Crystal, System, Functional, Remark, "Base-10 logarithm of the rate constant (s⁻¹) at 800 °C, with the adsorbed state as the initial state", "Base-10 logarithm of the rate constant (s⁻¹) at 1000 °C, with the adsorbed state as the initial state"
otherwise H-covered Si(001)-2×1 with rebonded SB steps, "reaction SiH3CH3(g) → SiH3* + CH3* (dissociative adsorption) at two neighbouring rebonded atoms at a step's foot (bare Si and bare Si), 4.73 nm² cell", transition-state theory on HSE06-D3(BJ)//r2SCAN+rVV10, r2SCAN+rVV10 missed its lab check on barriers, 6.5, 7.2